DFT results

When the reaction GeH3SiH3(g) → GeH3* + SiH3* (dissociative adsorption) at two neighbouring rebonded atoms at a step's foot (bare Si and bare Si) on otherwise H-saturated Si(001)(2×1) containing rebonded SB steps (periodic surface cell, 4.73 nm²) is calculated with transition-state theory on rev-vdW-DF2//r²SCAN+rVV10 (remark: r2SCAN+rVV10 missed its lab check on barriers), the base-10 logarithm of the per-site rate (s⁻¹, per free site) of barrier crossing from the gas at 1 Torr and 400 °C is 4.2, the base-10 logarithm of the per-site rate (s⁻¹, per free site) of barrier crossing from the gas at 1 Torr and 600 °C is 3.6, the base-10 logarithm of the per-site rate (s⁻¹, per free site) of barrier crossing from the gas at 1 Torr and 800 °C is 3.2, the base-10 logarithm of the per-site rate (s⁻¹, per free site) of barrier crossing from the gas at 1 Torr and 1000 °C is 3.0, the log10 k (s⁻¹) for barrier crossing from the adsorbed state, 400 °C is 10.6 and the log10 k (s⁻¹) for barrier crossing from the adsorbed state, 600 °C is 11.0.